Simulation summary

4H-silicon carbide in P6_3mc, No. 186, defect pair of a substitutional Cl impurity at the C site and a substitutional vanadium impurity at the Si site, most favourable atomic arrangement for each defect charge / HSE06 (remark: the spin is unsure; not checked against measurements) / relaxation volume in charge state +1 with the Fermi level at the valence band maximum 15.0 Å^3 / relaxation volume at charge +1, Fermi level at the bottom of the conduction band 15.3 Å^3 / rate of change of the formation energy with equibiaxial tensile strain in (001), charge +1, Fermi level at the top of the valence band -536 meV/% / strain derivative of the defect formation energy for uniaxial stress along [100] (tensile strain positive), charge state +1, EF at the VBM, minimum over defect orientations -217 meV/% / maximum strain derivative of the defect formation energy over orientations, uniaxial tension along [100], charge state +1, Fermi level at the VBM -202 meV/%
monoclinic hafnium oxide, defect pair of a substitutional S impurity at the O site and a substitutional Sn impurity at the Hf site, most favourable atomic arrangement for each defect charge / HSE06 (remark: not checked against measurements) / V_rel (q = 0) 8.1 Å^3 / slope of the defect formation energy versus biaxial strain in the (001) plane (tensile positive) for charge state 0 -214 meV/% / ∂E_form/∂ε for [100] uniaxial loading with free lateral relaxation, tensile strain positive, charge 0 -35 meV/%
wurtzite GaN in P63mc, Cd on Ga's site next to interstitial Li, in its lowest form at each charge / HSE06 (remark: not checked against measurements) / V_rel (q = 0) 12.5 Å^3 / slope of the defect formation energy versus biaxial strain in the (001) plane (tensile positive) for charge state 0 -226 meV/% / strain sensitivity of the defect formation energy under [100] uniaxial tensile stress, signed minimum over orientations (q = 0) -80 meV/% / dE_f/dε for uniaxial stress ∥ [100] (ε > 0 in tension, q = 0, max. over orientations) -70 meV/%
diamond-cubic germanium, defect pair of Bi on a lattice site and S on a lattice site, most favourable atomic arrangement for each defect charge / DD-r2SCAN / relaxation volume in charge state -1 with the Fermi level at the valence band maximum 16.3 Å^3 / relaxation volume at charge -1, Fermi level at the bottom of the conduction band 8.6 Å^3 / lowest (most negative or least positive) strain derivative of the formation energy among defect orientations, (001) biaxial tension, charge state -1, Fermi level at the valence band maximum -149 meV/% / (dE_f/dε_∥)_max over orientations, (001) biaxial strain, tension positive, q = -1, EF = E_VBM 4 meV/% / strain derivative of the defect formation energy for uniaxial stress along [110] (tensile strain positive), charge state -1, EF at the VBM, minimum over defect orientations -92 meV/% / maximum strain derivative of the defect formation energy over orientations, uniaxial tension along [110], charge state -1, Fermi level at the VBM 21 meV/%
theta-alumina in C2/m, No. 12, defect pair of a substitutional Hf impurity at the Al site and a substitutional Si impurity at the Al site, most favourable atomic arrangement for each defect charge / r2SCAN (remark: not checked against measurements) / relaxation volume in charge state -1 with the Fermi level at the valence band maximum 13.8 Å^3 / relaxation volume at charge -1, Fermi level at the bottom of the conduction band 6.6 Å^3
quartz (silica) in P3_221, No. 154, defect pair of a substitutional P impurity at the Si site and a Si vacancy, most favourable atomic arrangement for each defect charge / r2SCAN (remark: depends on the cell's size; not checked against measurements) / V_rel (q = 0) -7.1 Å^3